Relaxed structures from a DFT study of a kink in the step along [011] on the (100) surface of Co (Fm-3m); unreconstructed, from the vicinal (11 -2 1) surface with kinks 7.3 Å apart and terraces 9.0 Å wide

They can include metastable forms, forms that only their symmetry keeps from distorting, and reference structures, such as a clean host or a free molecule. Many lattices were held, and may come from another functional.

A slab (25 Co atoms, net moment 41.8 μB), relaxed in PBEsol:
25
Lattice="2.4482 0 0 1.2241 8.7419 0 0 0 23.6" pbc="T T F"
Co 2.448 6.206 6.098
Co 2.448 8.553 6.518
Co 1.224 2.229 6.999
Co 1.224 4.61 7.403
Co 1.224 7.038 7.928
Co 2.448 0.697 8.39
Co 2.448 3.087 8.882
Co 2.448 5.468 9.355
Co 2.448 7.889 9.88
Co 1.224 1.548 10.355
Co 1.224 3.943 10.829
Co 1.224 6.339 11.305
Co 0 0 11.8
Co 2.448 2.402 12.295
Co 2.448 4.799 12.771
Co 2.448 7.194 13.245
Co 1.224 0.853 13.72
Co 1.224 3.274 14.245
Co 1.224 5.655 14.718
Co 1.224 8.045 15.21
Co 2.448 1.704 15.672
Co 2.448 4.132 16.197
Co 2.448 6.513 16.601
Co 1.224 0.189 17.082
Co 1.224 2.535 17.502

A slab (5 Co atoms, net moment 8.5 μB), relaxed in PBEsol:
5
Lattice="2.4482 0 0 0 2.4482 0 0 0 18.9" pbc="T T F"
Co 0 0 6.035
Co 1.224 1.224 7.704
Co 0 0 9.45
Co 1.224 1.224 11.196
Co 0 0 12.865

A slab (6 Co atoms, net moment 10.1 μB), relaxed in PBEsol:
6
Lattice="2.4482 0 0 0 2.4482 0 0 0 20.7" pbc="T T F"
Co 0 0 6.074
Co 1.224 1.224 7.736
Co 0 0 9.492
Co 1.224 1.224 11.208
Co 0 0 12.964
Co 1.224 1.224 14.626

A slab (8 Co atoms, net moment 13.3 μB), relaxed in PBEsol:
8
Lattice="2.4482 0 0 0 2.4482 0 0 0 24.1" pbc="T T F"
Co 0 0 6.043
Co 1.224 1.224 7.706
Co 0 0 9.461
Co 1.224 1.224 11.182
Co 0 0 12.918
Co 1.224 1.224 14.639
Co 0 0 16.394
Co 1.224 1.224 18.057

A slab (9 Co atoms, net moment 14.9 μB), relaxed in PBEsol:
9
Lattice="2.4482 0 0 0 2.4482 0 0 0 25.8" pbc="T T F"
Co 0 0 6.023
Co 1.224 1.224 7.687
Co 0 0 9.442
Co 1.224 1.224 11.167
Co 0 0 12.9
Co 1.224 1.224 14.633
Co 0 0 16.358
Co 1.224 1.224 18.113
Co 0 0 19.777

A slab (10 Co atoms, net moment 16.5 μB), relaxed in PBEsol:
10
Lattice="2.4482 0 0 0 2.4482 0 0 0 27.6" pbc="T T F"
Co 0 0 6.058
Co 1.224 1.224 7.722
Co 0 0 9.477
Co 1.224 1.224 11.2
Co 0 0 12.936
Co 1.224 1.224 14.664
Co 0 0 16.4
Co 1.224 1.224 18.123
Co 0 0 19.878
Co 1.224 1.224 21.542

A slab (11 Co atoms, net moment 18.1 μB), relaxed in PBEsol:
11
Lattice="2.4482 0 0 0 2.4482 0 0 0 29.3" pbc="T T F"
Co 0 0 6.041
Co 1.224 1.224 7.705
Co 0 0 9.46
Co 1.224 1.224 11.183
Co 0 0 12.918
Co 1.224 1.224 14.65
Co 0 0 16.382
Co 1.224 1.224 18.117
Co 0 0 19.84
Co 1.224 1.224 21.595
Co 0 0 23.259

A slab (12 Co atoms, net moment 19.7 μB), relaxed in PBEsol:
12
Lattice="2.4482 0 0 0 2.4482 0 0 0 31" pbc="T T F"
Co 0 0 6.024
Co 1.224 1.224 7.688
Co 0 0 9.443
Co 1.224 1.224 11.167
Co 0 0 12.901
Co 1.224 1.224 14.632
Co 0 0 16.368
Co 1.224 1.224 18.099
Co 0 0 19.833
Co 1.224 1.224 21.557
Co 0 0 23.312
Co 1.224 1.224 24.976

A slab (13 Co atoms, net moment 21.4 μB), relaxed in PBEsol:
13
Lattice="2.4482 0 0 0 2.4482 0 0 0 32.8" pbc="T T F"
Co 0 0 6.056
Co 1.224 1.224 7.721
Co 0 0 9.476
Co 1.224 1.224 11.2
Co 0 0 12.934
Co 1.224 1.224 14.665
Co 0 0 16.4
Co 1.224 1.224 18.135
Co 0 0 19.866
Co 1.224 1.224 21.6
Co 0 0 23.324
Co 1.224 1.224 25.079
Co 0 0 26.744

A slab (14 Co atoms, net moment 23 μB), relaxed in PBEsol:
14
Lattice="2.4482 0 0 0 2.4482 0 0 0 34.5" pbc="T T F"
Co 0 0 6.04
Co 1.224 1.224 7.704
Co 0 0 9.459
Co 1.224 1.224 11.183
Co 0 0 12.918
Co 1.224 1.224 14.649
Co 0 0 16.384
Co 1.224 1.224 18.116
Co 0 0 19.851
Co 1.224 1.224 21.582
Co 0 0 23.317
Co 1.224 1.224 25.041
Co 0 0 26.796
Co 1.224 1.224 28.46

A slab (15 Co atoms, net moment 24.6 μB), relaxed in PBEsol:
15
Lattice="2.4482 0 0 0 2.4482 0 0 0 36.2" pbc="T T F"
Co 0 0 6.024
Co 1.224 1.224 7.688
Co 0 0 9.443
Co 1.224 1.224 11.167
Co 0 0 12.902
Co 1.224 1.224 14.633
Co 0 0 16.367
Co 1.224 1.224 18.1
Co 0 0 19.833
Co 1.224 1.224 21.567
Co 0 0 23.298
Co 1.224 1.224 25.033
Co 0 0 26.757
Co 1.224 1.224 28.512
Co 0 0 30.176

A slab (79 Co atoms, net moment 131.9 μB), relaxed in PBEsol:
79
Lattice="7.7419 0 0 1.5484 8.6903 0 0 0 24" pbc="T T F"
Co 3.864 5.198 6.133
Co 1.563 5.95 6.27
Co 6.973 6.712 6.395
Co 4.641 7.439 6.521
Co 2.319 8.174 6.66
Co 6.188 0.241 6.82
Co 3.886 1.033 6.961
Co 1.552 1.775 7.114
Co 6.964 2.545 7.273
Co 4.637 3.305 7.377
Co 2.311 4.038 7.503
Co 7.742 4.808 7.662
Co 5.441 5.571 7.81
Co 3.1 6.346 8.005
Co 8.519 7.103 8.159
Co 6.19 7.865 8.301
Co 3.874 8.623 8.444
Co 7.742 0.69 8.594
Co 5.425 1.446 8.757
Co 3.104 2.203 8.909
Co 0.775 2.954 9.068
Co 6.192 3.72 9.217
Co 3.871 4.466 9.364
Co 1.543 5.22 9.518
Co 6.975 5.984 9.689
Co 4.652 6.745 9.847
Co 2.323 7.516 10.017
Co 7.735 8.28 10.167
Co 3.864 0.342 10.318
Co 1.547 1.102 10.47
Co 6.974 1.862 10.622
Co 4.652 2.619 10.77
Co 2.328 3.378 10.917
Co 7.743 4.132 11.078
Co 5.422 4.894 11.227
Co 3.096 5.653 11.377
Co 8.513 6.408 11.532
Co 6.195 7.17 11.69
Co 3.872 7.928 11.847
Co 0 0 12
Co 5.418 0.762 12.153
Co 3.095 1.52 12.31
Co 0.777 2.282 12.468
Co 6.194 3.037 12.623
Co 3.869 3.797 12.773
Co 1.547 4.559 12.922
Co 6.962 5.312 13.083
Co 4.639 6.072 13.23
Co 2.316 6.828 13.378
Co 7.743 7.588 13.53
Co 5.426 8.349 13.682
Co 1.555 0.411 13.833
Co 6.967 1.175 13.983
Co 4.638 1.945 14.153
Co 2.316 2.706 14.311
Co 7.747 3.47 14.482
Co 5.42 4.224 14.636
Co 3.098 4.97 14.783
Co 8.515 5.736 14.932
Co 6.186 6.488 15.091
Co 3.865 7.244 15.243
Co 1.548 8 15.406
Co 5.416 0.068 15.556
Co 3.1 0.826 15.699
Co 0.772 1.587 15.841
Co 6.19 2.344 15.995
Co 3.85 3.119 16.19
Co 1.548 3.882 16.338
Co 6.979 4.652 16.497
Co 4.654 5.386 16.623
Co 2.327 6.145 16.727
Co 7.738 6.915 16.886
Co 5.404 7.657 17.039
Co 3.102 8.449 17.18
Co 6.971 0.516 17.34
Co 4.649 1.251 17.479
Co 2.317 1.978 17.605
Co 7.727 2.741 17.73
Co 5.426 3.492 17.867

A slab (19 Co atoms, net moment 32.1 μB), relaxed in PBEsol:
19
Lattice="2.4482 0 0 1.2241 8.7419 0 0 0 20.7" pbc="T T F"
Co 1.224 4.662 6.104
Co 1.224 7.006 6.523
Co 2.448 0.685 7
Co 2.448 3.075 7.416
Co 2.448 5.496 7.936
Co 2.448 7.894 8.391
Co 1.224 1.542 8.885
Co 1.224 3.93 9.369
Co 1.224 6.345 9.89
Co 0 0 10.35
Co 2.448 2.397 10.81
Co 2.448 4.811 11.331
Co 2.448 7.2 11.815
Co 1.224 0.848 12.309
Co 1.224 3.246 12.764
Co 1.224 5.667 13.284
Co 1.224 8.056 13.7
Co 2.448 1.736 14.177
Co 2.448 4.08 14.596

A slab (60 Co atoms, net moment 101.7 μB), relaxed in PBEsol:
60
Lattice="7.7419 0 0 1.5484 8.6903 0 0 0 21.1" pbc="T T F"
Co 3.475 3.727 6.152
Co 1.176 4.481 6.29
Co 6.583 5.226 6.41
Co 4.253 5.96 6.538
Co 1.934 6.708 6.675
Co 7.345 7.451 6.826
Co 5.038 8.246 6.974
Co 1.167 0.318 7.121
Co 6.571 1.07 7.279
Co 4.251 1.826 7.38
Co 1.927 2.576 7.523
Co 7.354 3.332 7.681
Co 5.053 4.094 7.833
Co 2.714 4.88 8.029
Co 8.128 5.631 8.172
Co 5.8 6.386 8.313
Co 3.482 7.155 8.454
Co 8.901 7.91 8.599
Co 6.587 8.655 8.765
Co 2.718 0.729 8.921
Co 0.389 1.481 9.075
Co 5.803 2.237 9.227
Co 3.485 2.991 9.377
Co 1.156 3.749 9.538
Co 6.586 4.508 9.709
Co 4.265 5.273 9.868
Co 1.934 6.046 10.036
Co 7.348 6.8 10.184
Co 5.024 7.556 10.33
Co 2.704 8.312 10.476
Co 6.587 0.378 10.624
Co 4.267 1.134 10.77
Co 1.943 1.89 10.916
Co 7.357 2.644 11.064
Co 5.025 3.418 11.232
Co 2.705 4.182 11.391
Co 8.134 4.941 11.562
Co 5.806 5.699 11.723
Co 3.488 6.453 11.873
Co 8.902 7.209 12.025
Co 6.573 7.962 12.179
Co 2.703 0.035 12.335
Co 0.389 0.78 12.501
Co 5.808 1.535 12.646
Co 3.49 2.304 12.787
Co 1.162 3.059 12.928
Co 6.576 3.811 13.071
Co 4.238 4.597 13.267
Co 1.936 5.358 13.419
Co 7.363 6.114 13.577
Co 5.039 6.864 13.72
Co 2.719 7.62 13.821
Co 8.123 8.372 13.979
Co 4.253 0.444 14.126
Co 1.945 1.239 14.274
Co 7.356 1.982 14.425
Co 5.037 2.73 14.562
Co 2.707 3.464 14.69
Co 8.114 4.209 14.81
Co 5.815 4.964 14.948
